Calculations on a near-interface V_O at the 4H-SiC(1-100)/SiO2 interface (at a depth of 2.0 Å in amorphous SiO2 from interface 1, 2-fold coordinated by Si) with HSE06 hybrid DFT (remark: one site in one model; the carrier is trapped on other atoms nearby; this method missed its lab check) yield an A_iso(C-13) at the site of maximum spin density, q = -1 of 172.2 MHz.